Computed values

ZrTiO4 (P21/m), +0.75% biaxial strain in the (100) plane
functional: GGA-PBE
longest center-to-vertex distance in the O coordination polyhedron: 2.148 Å
out-of-plane strain ε⊥ for the (100) orientation: -0.376 %

AuAg3In (R3m), -0.75% biaxial strain in the (0001) plane
functional: r²SCAN
cell parameter a: 3.000 Å
length of lattice vector c: 35.62 Å
density: 11.40 g/cm³
average nearest-neighbor distance: 2.904 Å
shortest Ag–X distance (X in the first shell): 2.872 Å
longest center-to-vertex distance in the Ag coordination polyhedron: 3.031 Å

InLiH2F2 (R3m), at 2 GPa
functional: GGA-PBEsol
hole effective mass (harmonic mean over directions): 0.764 m_e

rhombohedral ordered CdSe₀.₅Te₀.₅ (R3m, rhombohedral)
functional: GGA-PBEsol
calculated energy band gap: 0.15 eV

ScGaO3 (C2/m)
functional: MACE-MPA-0 (machine-learned potential)
E_f: -2.78 eV/atom

tetragonal Nb₂CN (P4/mmm, tetragonal)
functional: GGA-PBEsol
mean atomic volume: 10.7 Å^3/atom

trigonal Hf₂RuN₃ (P3̄m1, trigonal)
functional: GGA-PBE
E_f: -1.00 eV/atom

orthorhombic TaMoIr₃Co₃ (Amm2, orthorhombic), biaxially strained by -0.75% in the (010) plane
functional: GGA-PBEsol
longest center-to-vertex distance in the Co coordination polyhedron: 2.894 Å
out-of-plane strain ε⊥ for the (010) orientation: 0.579 %

tetragonal Ba₂SnTiO₆ (P4/mmm, tetragonal), biaxially strained by -0.5% in the (110) plane
functional: GGA-PBE
out-of-plane strain ε⊥ for the (110) orientation: 0.291 %

trigonal Sr₄Nb₂O₉ (P3̄m1, trigonal)
functional: r²SCAN
cell parameter a: 5.781 Å
length of lattice vector c: 7.968 Å
density: 4.898 g/cm³
average nearest-neighbor distance: 2.124 Å

C15 yttrium dialuminide, biaxially strained by +1.5% in the (001) plane
functional: GGA-PBE
electronic DOS in a window of about ±0.2 eV centered on the Fermi energy: 0.591 states/eV per atom

hexagonal CrNbS₄ (P6̄m2, hexagonal), biaxially strained by +1.2% in the (0001) plane
functional: GGA-PBE
remark: doubtful
electronic DOS in a window of about ±0.2 eV centered on the Fermi energy: 0.541 states/eV per atom

hexagonal ordered W₀.₅Mo₀.₅N (P6̄m2, hexagonal), +1.8% [112̄0]/[0001] shear strain
functional: GGA-PBE
electronic DOS in a window of about ±0.2 eV centered on the Fermi energy: 0.446 states/eV per atom
E_strained − E_unstrained: 2.625 meV atom⁻¹
shearing stress: 4.706 GPa

Mo5Ag2 (Fmmm)
functional: EAM (force field)
remark: without LO-TO splitting
maximum zone-center phonon frequency (no LO-TO splitting): 276 cm-1

trigonal YGa₂N₃ (P3̄m1, trigonal)
functional: WC
E_f: -0.62 eV/atom

monoclinic Mn₂SiTeO₇ (Cm, monoclinic), -2.4% biaxial strain parallel to (001), zero out-of-plane strain
functional: GGA-PBEsol
magnetic moment: 0.73 μ_B/atom